Computed values

Task: estimate the DFT-PBEsol result for In2Ga2BAs5 (I-4m2).
Answer: wavenumber of the lowest-lying optical phonon at the Brillouin zone centre (negative if imaginary) 43.21 cm⁻¹

Task: estimate the SevenNet-l3i5 (machine-learned potential) result for LaCoAl$_4$Ge$_2$ (R$\bar{3}$m).
Answer: wavenumber of the lowest-lying optical phonon at the Brillouin zone centre (negative if imaginary) 65.54 cm⁻¹

Task: estimate the hybrid DFT (HSE06) result for PdSb$_2$ (Pnnm) (uniaxially strained by +2.4% along [010]).
Answer: wavenumber of the lowest-lying optical phonon at the Brillouin zone centre (negative if imaginary) 69.69 cm⁻¹

Task: estimate the SevenNet-l3i5 (machine-learned potential) result for GdScO$_2$ (R$\bar{3}$m).
Answer: wavenumber of the lowest-lying optical phonon at the Brillouin zone centre (negative if imaginary) 92.25 cm⁻¹

Q: What does HISS+SOC give for Ra$_3$CaO$_4$ (Cmmm)?
A: The wavenumber of the lowest-lying optical phonon at the Brillouin zone centre (negative if imaginary) is -124.3 cm⁻¹.

Task: estimate the DFT-PBEsol result for RbMg$_4$Bi$_3$ (P4/mmm).
Answer: wavenumber of the lowest-lying optical phonon at the Brillouin zone centre (negative if imaginary) 38.97 cm⁻¹, orientation-averaged phonon thermal conductivity at 300 K 1.250 W/m-K, phonon thermal conductivity perpendicular to the c-axis at 300 K 1.665 W/m-K, lattice thermal conductivity parallel to c (300 K) 0.420 W/m-K and lattice thermal conductivity (κ$_{xx}$ + κ$_{yy}$ + κ$_{zz}$)/3 at 300 K with one isotope per element 1.287 W/m-K

Task: estimate the DFT (r2SCAN) result for CoNiAgAl (Pmm2).
Answer: wavenumber of the lowest-lying optical phonon at the Brillouin zone centre (negative if imaginary) -113.3 cm⁻¹

Task: estimate the DFT-PBEsol result for BaRh$_2$In (R$\bar{3}$m).
Answer: wavenumber of the lowest-lying optical phonon at the Brillouin zone centre (negative if imaginary) 48.84 cm⁻¹, phonon-limited basal-plane resistivity at 300 K 37.51 uOhm cm, c-axis resistivity due to electron-phonon scattering at 300 K 136.9 uOhm cm, electron-phonon coupling constant λ 0.846 and electron mean free path (EMFP) at 300 K 5.042 nm

Experiment gives CuGe2P3 (phase not stated) a thermal conductivity of 3.76 W/(m K) (300 K).
Task: estimate the DFT-PBEsol result for CuGe$_2$P$_3$ (Imm2).
Answer: wavenumber of the lowest-lying optical phonon at the Brillouin zone centre (negative if imaginary) 79.16 cm⁻¹, orientation-averaged phonon thermal conductivity at 300 K 41.86 W/m-K and lattice thermal conductivity (κ$_{xx}$ + κ$_{yy}$ + κ$_{zz}$)/3 at 300 K with one isotope per element 46.04 W/m-K

Task: estimate the PBEsol+SOC result for Hf$_4$N (Pm$\bar{3}$m).
Answer: wavenumber of the lowest-lying optical phonon at the Brillouin zone centre (negative if imaginary) 120.2 cm⁻¹

Task: estimate the DFT-PBEsol result for Hf$_2$CoN (Cmcm).
Answer: wavenumber of the lowest-lying optical phonon at the Brillouin zone centre (negative if imaginary) 52.28 cm⁻¹

Task: estimate the r2SCAN+D3(BJ) result for TeAsBr (P3m1).
Answer: wavenumber of the lowest-lying optical phonon at the Brillouin zone centre (negative if imaginary) 73.55 cm⁻¹, orientation-averaged phonon thermal conductivity at 300 K 3.064 W/m-K, phonon thermal conductivity perpendicular to the c-axis at 300 K 4.118 W/m-K, lattice thermal conductivity parallel to c (300 K) 0.955 W/m-K and lattice thermal conductivity (κ$_{xx}$ + κ$_{yy}$ + κ$_{zz}$)/3 at 300 K with one isotope per element 3.085 W/m-K

Task: estimate the DFT-PBEsol result for C15 YNi$_2$ (parent lattice: CmNi2).
Answer: wavenumber of the lowest-lying optical phonon at the Brillouin zone centre (negative if imaginary) 134.7 cm⁻¹

Q: What does hybrid DFT (HSE06) give for Ca$_3$BeN$_2$O (P4/mmm) (cell parameters taken from Sr$_3$BeN$_2$O)?
A: The wavenumber of the lowest-lying optical phonon at the Brillouin zone centre (negative if imaginary) is -51.65 cm⁻¹.

Task: estimate the DFT-PBEsol result for Mg$_4$ZnSe$_2$Te$_3$ (R3m).
Answer: wavenumber of the lowest-lying optical phonon at the Brillouin zone centre (negative if imaginary) 23.70 cm⁻¹

Task: estimate the PET-MAD-S 1.6 (machine-learned potential) result for CdHg$_2$Zn$_2$Te$_5$ (R3m).
Answer: wavenumber of the lowest-lying optical phonon at the Brillouin zone centre (negative if imaginary) 19.29 cm⁻¹

Q: What does DFT-PBEsol give for ZrTiAs$_2$O (C2/m)?
A: The wavenumber of the lowest-lying optical phonon at the Brillouin zone centre (negative if imaginary) is 83.46 cm⁻¹.

Q: What does DFT (LDA) give for VGaRu$_2$ (P4/mmm)?
A: The wavenumber of the lowest-lying optical phonon at the Brillouin zone centre (negative if imaginary) is 121.7 cm⁻¹.

Q: What does DFT (r2SCAN) give for BaSrCa$_2$O$_2$Te$_2$ (P3m1) (+3.6% (0001) biaxial strain)?
A: The wavenumber of the lowest-lying optical phonon at the Brillouin zone centre (negative if imaginary) is 43.92 cm⁻¹, the ⟨ε$_∞$⟩ is 4.163, the orientationally averaged refractive index in the long-wavelength limit is 2.040 and the refractive index difference n$_e$ − n$_o$ is -0.016.

Q: What does DFT-PBEsol give for SbAlF$_6$ (R$\bar{3}$)?
A: The wavenumber of the lowest-lying optical phonon at the Brillouin zone centre (negative if imaginary) is 95.98 cm⁻¹.

Q: What does DFT (r2SCAN) give for BeCN$_2$ (I$\bar{4}$2d)?
A: The wavenumber of the lowest-lying optical phonon at the Brillouin zone centre (negative if imaginary) is 141.2 cm⁻¹, the orientation-averaged phonon thermal conductivity at 300 K is 24.37 W/m-K, the phonon thermal conductivity perpendicular to the c-axis at 300 K is 19.32 W/m-K, the lattice thermal conductivity parallel to c (300 K) is 34.48 W/m-K and the lattice thermal conductivity (κ$_{xx}$ + κ$_{yy}$ + κ$_{zz}$)/3 at 300 K with one isotope per element is 24.41 W/m-K.

Experiment gives HfO2 (monoclinic, P21/c) a thermal conductivity of 1.67 W/(m K) (311 K).
Q: What does DFT-PBEsol give for HfO$_2$ (Pnma)?
A: The wavenumber of the lowest-lying optical phonon at the Brillouin zone centre (negative if imaginary) is 50.51 cm⁻¹, the orientation-averaged phonon thermal conductivity at 300 K is 14.75 W/m-K and the lattice thermal conductivity (κ$_{xx}$ + κ$_{yy}$ + κ$_{zz}$)/3 at 300 K with one isotope per element is 14.81 W/m-K.

When BeO (P63mc) is measured, the thermal conductivity is 210 W/(m K) (300 K). When BeO (bromellite, P63mc) is measured, the thermal conductivity is 370 W/(m K) (in the basal plane).
Task: estimate the DFT (r2SCAN) result for BeO (P6$_3$/m).
Answer: wavenumber of the lowest-lying optical phonon at the Brillouin zone centre (negative if imaginary) 246.1 cm⁻¹, orientation-averaged phonon thermal conductivity at 300 K 83.40 W/m-K, phonon thermal conductivity perpendicular to the c-axis at 300 K 55.91 W/m-K, lattice thermal conductivity parallel to c (300 K) 138.4 W/m-K and lattice thermal conductivity (κ$_{xx}$ + κ$_{yy}$ + κ$_{zz}$)/3 at 300 K with one isotope per element 83.63 W/m-K

Task: estimate the DFT-PBEsol result for monoclinic WO3 (P21/c) (+2% uniaxial strain along [010]) (remark: doubtful: the cells may differ in a second way, such as a distortion that only some of them made, so their differences needn't come from the stated change).
Answer: wavenumber of the lowest-lying optical phonon at the Brillouin zone centre (negative if imaginary) 30.12 cm⁻¹

Q: What does DFT (r2SCAN) give for BaIn$_2$Ga$_2$ (I4/mmm) (at a pressure of 2 GPa)?
A: The wavenumber of the lowest-lying optical phonon at the Brillouin zone centre (negative if imaginary) is 50.84 cm⁻¹.

Task: estimate the DFT (r2SCAN) result for Ni$_5$Ag (Cmmm) (cell parameters taken from Ni$_5$In).
Answer: wavenumber of the lowest-lying optical phonon at the Brillouin zone centre (negative if imaginary) 125.1 cm⁻¹

Task: estimate the PET-MAD-S 1.6+D3(BJ) (machine-learned potential) result for GaAlAsSb (Pmc2$_1$) (+0.5% (100) biaxial strain).
Answer: wavenumber of the lowest-lying optical phonon at the Brillouin zone centre (negative if imaginary) 56.23 cm⁻¹

Q: What does hybrid DFT (HSE06) give for TiRh$_2$Al$_3$ (P4/mmm) (+1.5% biaxial (001) strain at constant perpendicular cell length)?
A: The wavenumber of the lowest-lying optical phonon at the Brillouin zone centre (negative if imaginary) is 110.7 cm⁻¹.

Task: estimate the DFT (r2SCAN) result for In$_2$AlGaS$_4$ (I$\bar{4}$2m) (cell parameters taken from In$_2$AlGaSe$_4$).
Answer: wavenumber of the lowest-lying optical phonon at the Brillouin zone centre (negative if imaginary) -33.73 cm⁻¹

Q: What does DFT (r2SCAN) give for BaPbF$_6$ (R$\bar{3}$) (strained +6.75% in shear between [1$\bar{1}$00] and [0001])?
A: The wavenumber of the lowest-lying optical phonon at the Brillouin zone centre (negative if imaginary) is 84.81 cm⁻¹, the ⟨ε$_∞$⟩ is 2.587 and the orientationally averaged refractive index in the long-wavelength limit is 1.608.

Task: estimate the HSEsol result for Mg4GeSe5 (I4/m).
Answer: wavenumber of the lowest-lying optical phonon at the Brillouin zone centre (negative if imaginary) -51.94 cm⁻¹

Q: What does DFT (r2SCAN) give for ordered In$_{0.2}$Ga$_{0.8}$P (R3m)?
A: The wavenumber of the lowest-lying optical phonon at the Brillouin zone centre (negative if imaginary) is 49.94 cm⁻¹, the orientation-averaged phonon thermal conductivity at 300 K is 42.39 W/m-K, the phonon thermal conductivity perpendicular to the c-axis at 300 K is 49.17 W/m-K and the lattice thermal conductivity (κ$_{xx}$ + κ$_{yy}$ + κ$_{zz}$)/3 at 300 K with one isotope per element is 44.62 W/m-K.